Q: What does DFT-PBEsol give for orthorhombic Si2GeO6 (space group C222) (5 GPa)?
A: The ΔV/V is -4.053 %.

Task: estimate the DFT (r2SCAN) result for rhombohedral Ti2NbTa2C5 (space group R3m) (4.5 GPa).
Answer: ΔV/V -1.450 %

Task: estimate the DFT (LDA) result for rhombohedral NaYAsBr (space group R3m) (4 GPa).
Answer: ΔV/V -9.143 %

Task: estimate the rev-vdW-DF2 result for Si5C4Sn (space group R3m) (at 3 GPa).
Answer: ΔV/V -2.532 %

Task: estimate the DFT-PBE result for Zr2Fe2AsI (space group R3m) (at 10 GPa).
Answer: ΔV/V -6.145 %

Task: estimate the DFT-PBEsol result for trigonal IrCo2 (space group P-3m1) (5 GPa) (remark: not the ground state).
Answer: ΔV/V -1.776 %

Task: estimate the DFT-PBE result for rhombohedral RuH3 (space group R-3c) (8 GPa).
Answer: ΔV/V -8.408 %

Task: estimate the PBE+D3(BJ) result for tetragonal arsenic pentafluoride (AsF5) (space group I4/m) (2 GPa).
Answer: ΔV/V -10.71 %

Q: What does DFT (r2SCAN) give for rhombohedral PtCu5Al2 (space group R-3m) (6 GPa)?
A: The ΔV/V is -3.262 %.

Q: What does DFT (r2SCAN) give for tetragonal Pb3Ti2SnO9 (space group P4/mmm) (3 GPa)?
A: The ΔV/V is -1.559 %.

Task: estimate the DFT-PBEsol result for ZnTlGaO4 (space group R3m) (at 1.5 GPa).
Answer: ΔV/V -0.918 %

Q: What does DFT-PBE give for trigonal Al2NP (space group P3m1) (5 GPa)?
A: The ΔV/V is -4.076 %.

Task: estimate the DFT (r2SCAN) result for tetragonal ordered AlAs0.5Sb0.5 (space group P4/mmm) (4 GPa).
Answer: ΔV/V -4.700 %

Task: estimate the DFT-PBEsol result for hexagonal Co2OS (space group P-6m2) (5 GPa).
Answer: ΔV/V -2.168 %

Task: estimate the PBE+D3(BJ) result for InAl5N3As3 (space group P3m1) (at 4 GPa).
Answer: ΔV/V -4.725 %

Task: estimate the DFT-PBE result for trigonal HfWVC3 (space group P-3m1) (10 GPa).
Answer: ΔV/V -3.128 %